Simulation summary

- Mg2Cd3ZnS6 in P2/m, monoclinic, under uniaxial strain of -1% in the [001] direction: PBEsol volume 18.5 Å³/atom
- MnPt7 in I4/mmm, tetragonal: PET-OMat-S (machine-learned potential) (remark: without LO-TO splitting) highest zone-center phonon frequency 198 cm-1
- Al3SiCP2N in Pm, monoclinic: MACE-MPA-0 (machine-learned potential) formation energy -0.56 eV/atom
- ScAg2BiS4 in P2/m, monoclinic: HSE06 onset of strong absorption (10 per μm) 2.655 eV, reflectance at 589 nm 30.69 %, refractive index at 589 nm 3.485, extinction coefficient at 589 nm 0.000, refractive index at 193 nm 1.613, extinction coefficient at 193 nm 1.936